First-principles data

Q: What does r2SCAN and PBEsol+U give for La6MnGe2S14 in P3, No. 143?
A: The elastic constant C11 is 106 GPa, the elastic constant C12 is 39.7 GPa, the elastic constant C13 is 47.2 GPa, the elastic constant C33 is 97.1 GPa, the elastic constant C44 is 37.6 GPa and the elastic constant C14 is 2.1 GPa.

Task: estimate the HSE06+SOC result for valence-band holes in russellite Bi2WO6 (remark: The holes are so heavy that they may hop rather than move in bands, which the calculation assumes).
Answer: thermopower at 300 K for a doping level of 1e+18 cm⁻³ 742 μV K⁻¹, thermopower at 300 K for a doping level of 1e+19 cm⁻³ 544 μV K⁻¹, thermopower at 300 K for a doping level of 1e+20 cm⁻³ 346 μV K⁻¹ and thermopower at 300 K for a doping level of 1e+21 cm⁻³ 151 μV K⁻¹

Task: estimate the r2SCAN result for YWN3 in C2/c, No. 15.
Answer: RMS atomic displacement (N, a axis, 298 K) 0.088 Å, rms displacement of N along the b axis at 298 K 0.094 Å and rms thermal displacement of N atoms parallel to c at 298 K 0.087 Å

Q: What does r2SCAN give for Pt2Sc2O7 in Fd-3m, No. 227 (at T = 300 K)?
A: The phonon thermal conductivity is 16 W/mK, the lattice thermal conductivity κ_pure of isotopically pure material is 17 W/mK, the lattice thermal conductivity at a crystallite size of 100 nm is 6.6 W/mK, the thermal diffusivity due to phonons is 6.0 mm²/s, the heat capacity at constant volume (Cv) is 2.77 MJ/(m³ K) and the heat-capacity-weighted phonon–phonon linewidth in per cent of frequency is 1.9.